First-principles data

When V3Co [Pm-3n] is calculated with PBE (remark: doubtful: it includes the strain energy of another functional's geometry), the formation energy is -0.19 eV/atom. We ran PBEsol on cubic Li₄CoF₇ [F4̄3m] and found that its formation energy is -2.48 eV/atom. We ran PBEsol on orthorhombic BaPbTi₂O₆ [Pmm2] and found that its formation energy is -2.82 eV/atom. When hexagonal BiSbTe₄ [P6̄m2] is calculated with PET-OMat-S (machine-learned potential) (remark: doubtful: it includes the strain energy of another functional's geometry), the formation energy is 0.08 eV/atom. When Si2TeO3 [C2] is calculated with MACE-MPA-0 (machine-learned potential), the formation energy is -2.02 eV/atom. We ran PBEsol on orthorhombic Lu₃TaO₇ [C222₁] and found that its formation energy is -3.45 eV/atom. We ran PBEsol on rutile NbO₂ (remark: doubtful: it includes the strain energy of another functional's geometry) and found that its formation energy is -2.65 eV/atom. As measured, it has a formation enthalpy of -797 kJ/mol (rutile type). We ran r2SCAN on tetragonal Sr₂SnZrO₆ [P4/mmm] and found that its formation energy is -3.01 eV/atom. When tetragonal PbHfO₃ [P4mm] is calculated with PBE+rVV10L, the formation energy is -2.65 eV/atom. When monoclinic Lu₄PO₄Cl [C2/m] is calculated with SevenNet-0 (machine-learned potential), the formation energy is -3.03 eV/atom. When trigonal GaYBN₃ [P3m1] is calculated with PET-OMAD-S (machine-learned potential), the formation energy is -0.52 eV/atom. We ran PBE on tetragonal Y₃V₃Tl₂C₂ [P4̄m2] (remark: doubtful) and found that its formation energy is -0.10 eV/atom. We ran revTPSS on hexagonal AgAu₄Pd [P6̄m2] (remark: doubtful: it includes the strain energy of another functional's geometry) and found that its formation energy is 0.02 eV/atom. We ran PW91 on monoclinic Ge₄Si [C2/m] (remark: doubtful: it includes the strain energy of another functional's geometry) and found that its formation energy is 0.02 eV/atom. When rhombohedral CdRuP₂ [R3m] is calculated with PET-OMat-S (machine-learned potential), the formation energy is 0.04 eV/atom. We ran WC on Na4MgAu [I422] and found that its formation energy is -0.10 eV/atom.